Calculated properties

We ran r2SCAN+rVV10 on palladium(II) fluorosulfate (PdS₂O₆F₂) (P-3) and found that its quadrupole coupling size (O) is 8.38 MHz, its highest NQR line (O) is 2.49 MHz, its field gradient Vzz (F) is 24.5 ×10²¹ V/m² and its field gradient's asymmetry (F) is 0.00.
We ran r2SCAN on Ti4SnC2Bi (P-6m2) and found that its quadrupole coupling size (Bi) is 613 MHz and its highest NQR line (Bi) is 102 MHz.
We ran r2SCAN on La2Pd4ZnP3 (P-4m2) and found that its quadrupole coupling size (Zn) is 1.00 MHz and its highest NQR line (Zn) is 0.300 MHz.
When the barium indium neptunium bromide BaInNpBr₆ (P-31c) is calculated with r2SCAN+U, the quadrupole coupling size (In) is 22.3 MHz, the highest NQR line (In) is 3.72 MHz, the field gradient Vzz (Br) is -8.03 ×10²¹ V/m², the field gradient's asymmetry (Br) is 0.92, the quadrupole coupling size (Br) is 59.9 MHz and the highest NQR line (Br) is 33.9 MHz.
When Au6InGe2 (C2/m) is calculated with r2SCAN, the quadrupole coupling size (Ge) is 19.1 MHz and the highest NQR line (Ge) is 3.19 MHz.
We ran r2SCAN on K2CuF5 (P4/mmm) and found that its quadrupole coupling size (Cu) is 42.8 MHz and its highest NQR line (Cu) is 21.4 MHz.
When Rb2HfBr2F4 (I4/mmm) is calculated with r2SCAN+rVV10, the quadrupole coupling size (Hf) is 3841 MHz, the highest NQR line (Hf) is 823 MHz, the field gradient Vzz (Br) is 12.4 ×10²¹ V/m², the field gradient's asymmetry (Br) is 0.00, the quadrupole coupling size (Br) is 92.3 MHz and the highest NQR line (Br) is 46.2 MHz.
We ran r2SCAN+rVV10 on C₁₄H₁₀ClN₃S (P-1) and found that its quadrupole coupling size (Cl) is 69.8 MHz and its highest NQR line (Cl) is 35.0 MHz.
We ran r2SCAN+rVV10 on the rubidium manganese titanium sulfide Rb₂MnTiS₄ (Fddd) and found that its quadrupole coupling size (Mn) is 31.2 MHz, its highest NQR line (Mn) is 9.14 MHz, its field gradient Vzz (Ti) is -2.26 ×10²¹ V/m², its field gradient's asymmetry (Ti) is 0.43, its quadrupole coupling size (Ti) is 13.5 MHz and its highest NQR line (Ti) is 2.83 MHz.
When the potassium sodium lithium sulfide K₂NaLiS₂ (Ibam) is calculated with r2SCAN, the quadrupole coupling size (Na) is 1.59 MHz, the highest NQR line (Na) is 0.869 MHz, the field gradient Vzz (Li) is -0.041 ×10²¹ V/m², the field gradient's asymmetry (Li) is 0.28, the quadrupole coupling size (Li) is 0.039 MHz and the highest NQR line (Li) is 0.020 MHz.
When PdPt6Zn2 (C2/m) is calculated with r2SCAN, the quadrupole coupling size (Zn) is 6.28 MHz and the highest NQR line (Zn) is 1.85 MHz.
We ran r2SCAN on the calcium nickel rhodium arsenide Ca₂NiRh₄As₃ (P-4m2) and found that its quadrupole coupling size (Ni) is 6.72 MHz and its highest NQR line (Ni) is 3.36 MHz.
We ran r2SCAN+U on the potassium scandium neptunium oxide K₂ScNp₃O₁₂ (C2/m) and found that its quadrupole coupling size (Sc) is 5.54 MHz and its highest NQR line (Sc) is 1.16 MHz.
We ran r2SCAN on the sodium copper zinc fluoride Na₂CuZnF₈ (Cmmm) and found that its quadrupole coupling size (Cu) is 5.24 MHz, its highest NQR line (Cu) is 2.96 MHz, its field gradient Vzz (Zn) is 2.03 ×10²¹ V/m², its field gradient's asymmetry (Zn) is 0.93, its quadrupole coupling size (Zn) is 5.98 MHz and its highest NQR line (Zn) is 1.60 MHz.
When the lanthanum nickel ruthenium phosphide LaNiRuP₂ (I-4m2) is calculated with r2SCAN, the quadrupole coupling size (Ni) is 0.486 MHz, the highest NQR line (Ni) is 0.243 MHz, the field gradient Vzz (Ru) is -1.06 ×10²¹ V/m², the field gradient's asymmetry (Ru) is 0.00, the quadrupole coupling size (Ru) is 11.8 MHz and the highest NQR line (Ru) is 3.54 MHz.
We ran r2SCAN+rVV10 on intermetallic LaIn₂Bi (P4/mmm) and found that its quadrupole coupling size (In) is 226 MHz, its highest NQR line (In) is 35.7 MHz, its field gradient Vzz (Bi) is 51.2 ×10²¹ V/m², its field gradient's asymmetry (Bi) is 0.00, its quadrupole coupling size (Bi) is 522 MHz and its highest NQR line (Bi) is 87.1 MHz.
When intermetallic La₄MgAl₂ (R-3m) is calculated with r2SCAN, the quadrupole coupling size (Al) is 0.955 MHz and the highest NQR line (Al) is 0.286 MHz.
We ran r2SCAN on Ag3SbI2F6 (C2/m) and found that its quadrupole coupling size (I) is 348 MHz and its highest NQR line (I) is 98.9 MHz.
We ran r2SCAN on the hafnium gold indium nitride Hf₄AuInN₂ (P-6m2) and found that its quadrupole coupling size (N) is 0.271 MHz and its highest NQR line (N) is 0.203 MHz.
We ran r2SCAN on the vanadium chromium boride VCrB₄ (I-4m2) and found that its quadrupole coupling size (Cr) is 1.51 MHz and its highest NQR line (Cr) is 0.771 MHz.
We ran r2SCAN on Mg2Cu3Ge2 (C2/m) and found that its quadrupole coupling size (Ge) is 28.7 MHz and its highest NQR line (Ge) is 4.68 MHz.
We ran r2SCAN on intermetallic ZrMoGa (Imma) and found that its quadrupole coupling size (Mo) is 1.92 MHz, its highest NQR line (Mo) is 0.572 MHz, its field gradient Vzz (Ga) is 11.1 ×10²¹ V/m², its field gradient's asymmetry (Ga) is 0.59, its quadrupole coupling size (Ga) is 45.9 MHz and its highest NQR line (Ga) is 24.2 MHz.
When the lanthanum platinum gallium germanide La₂Pt₃GaGe₄ (P-4m2) is calculated with r2SCAN, the quadrupole coupling size (Ga) is 31.6 MHz and the highest NQR line (Ga) is 15.8 MHz.
When SrTiGe2O7 (C2) is calculated with r2SCAN, the quadrupole coupling size (Ti) is 33.1 MHz, the highest NQR line (Ti) is 7.08 MHz, the field gradient Vzz (Ge) is -7.79 ×10²¹ V/m², the field gradient's asymmetry (Ge) is 0.77, the quadrupole coupling size (Ge) is 36.9 MHz and the highest NQR line (Ge) is 5.85 MHz.